| Crystal | Space group | System | Method | Remark | Result | expt. |
|---|---|---|---|---|---|---|
| BaCaHf2O6 | Fm-3m, cubic | cell parameters taken from BaSrHf2O6 | r2SCAN meta-GGA | doubtful | harmonic average of the effective mass of holes over crystal directions 1.312 m0 | - |
| strontium titanium trioxide (SrTiO3) | I4/m, tetragonal | -1% (001) biaxial strain | DFT (PBEsol) | - | harmonic average of the effective mass of holes over crystal directions 2.182 m0; elastic strain energy 1.115 meV per atom; ⟨σ∥⟩ (tension positive) -1.180 GPa | - |
| NiTa2Cl12 | P-1, triclinic | -3.6% uniaxial deformation along [100], cell otherwise fixed | r2SCAN+rVV10 | doubtful | harmonic average of the effective mass of holes over crystal directions 3.591 m0 | - |
| CaPdO3 | P6_3/mmc, hexagonal | pressure: 8 GPa | DFT-LDA | - | harmonic average of the effective mass of holes over crystal directions 1.852 m0 | - |
| PbTi2SnO6 | Amm2, orthorhombic | -1.5% uniaxial deformation along [100], cell otherwise fixed | r2SCAN meta-GGA | doubtful | harmonic average of the effective mass of holes over crystal directions 0.581 m0 | - |
| GaAlPAs | P3m1, trigonal | -1.5% (0001) biaxial strain | LDA (VWN) | - | harmonic average of the effective mass of holes over crystal directions 0.190 m0 | - |
| beryllium selenide (BeSe) | P-3m1, trigonal | cell parameters taken from BeS | GLLB-SC | - | harmonic average of the effective mass of holes over crystal directions 0.459 m0 | - |
| ZrSnPtS6 | P3m1, trigonal | -0.5% (0001) biaxial strain | revTPSS | - | harmonic average of the effective mass of holes over crystal directions 1.663 m0 | - |
| SrPb4Se4S | Immm, orthorhombic | -3% (100) biaxial strain | r2SCAN meta-GGA | - | harmonic average of the effective mass of holes over crystal directions 0.209 m0; elastic strain energy 17.40 meV per atom; ⟨σ∥⟩ (tension positive) -3.278 GPa | - |
| C18H14N2S4 | P21/c | -0.5% biaxial strain in the (100) plane | vdW-DF-C09 | doubtful | harmonic average of the effective mass of holes over crystal directions 4.445 m0 | - |
| 3C-SiC | F-43m | -1% biaxial strain in the (111) plane | DFT (PBEsol) | - | harmonic average of the effective mass of holes over crystal directions 0.509 m0; elastic strain energy 4.098 meV per atom; ⟨σ∥⟩ (tension positive) -6.186 GPa | unstrained SiC (3C, F-43m): hole mass 0.45 m_e |
| γ-tellurium(IV) oxide | - | under uniaxial strain of +1% in the [001] direction | rVV10 | - | harmonic average of the effective mass of holes over crystal directions 2.966 m0; elastic strain energy 0.227 meV per atom; uniaxial stress (tension positive) 0.419 GPa | - |
| Li14P2N6O3 | P-3, trigonal | - | DFT (PBEsol) | doubtful | harmonic average of the effective mass of holes over crystal directions 2.364 m0 | - |
| Cd2Pb3SnS6 | P3m1, trigonal | - | DFT-LDA | - | harmonic average of the effective mass of holes over crystal directions 0.231 m0 | - |
| elemental nitrogen (N) | P-1, triclinic | - | rev-vdW-DF2 | doubtful | harmonic average of the effective mass of holes over crystal directions 5.077 m0 | - |
| Sr2BiSbO6 | R-3 | at 8 GPa | rSCAN | - | harmonic average of the effective mass of holes over crystal directions 1.029 m0 | - |
| Ge2Bi2S2Te3 | R3m, rhombohedral | -1.6% (0001) biaxial strain | rev-vdW-DF2 | - | harmonic average of the effective mass of holes over crystal directions 0.407 m0; elastic strain energy 3.710 meV per atom; ⟨σ∥⟩ (tension positive) -1.290 GPa | - |
| C18H12Cl4 | P-1, triclinic | - | r2SCAN+D3(BJ) | doubtful | harmonic average of the effective mass of holes over crystal directions 0.768 m0 | - |
| MgGeO2 | Cm, monoclinic | - | rev-vdW-DF2 | doubtful: it relaxed to a cell whose proportions differ from the given one's by over 8% | harmonic average of the effective mass of holes over crystal directions 1.779 m0 | - |
| SNF3 | Pnma, orthorhombic | - | rev-vdW-DF2 | - | harmonic average of the effective mass of holes over crystal directions 3.171 m0 | - |
| C11H7N | P2_1, monoclinic | +2.25% (001) biaxial strain | r2SCAN+D4 | - | harmonic average of the effective mass of holes over crystal directions 3.040 m0; elastic strain energy 0.566 meV per atom; ⟨σ∥⟩ (tension positive) 0.361 GPa | - |
| gallium mononitride (GaN) | R3m, rhombohedral | - | DFT (PBEsol) | - | harmonic average of the effective mass of holes over crystal directions 0.388 m0 | GaN (wurtzite, P63mc): hole mass 0.8 m_e (approximate) |
| HfSiO4 | P-4m2 | - | DFT (PBEsol) | - | harmonic average of the effective mass of holes over crystal directions 3.420 m0 | - |
| TiNiGe half-Heusler | - | under uniaxial strain of +0.8% in the [111] direction | r2SCAN meta-GGA | - | harmonic average of the effective mass of holes over crystal directions 0.801 m0; elastic strain energy 0.746 meV per atom; uniaxial stress (tension positive) 2.017 GPa | - |